Compound; Space group; Case; Method; Mean density of states in a window of roughly ±0.2 eV centred on E_F [states/eV per atom]; Strain energy [meV per atom]; τ [GPa]
TiCoSi; P6̄2m; shear strain of +2.25% between the [112̄0] and [0001] directions; r²SCAN; 0.656; 2.814; 3.136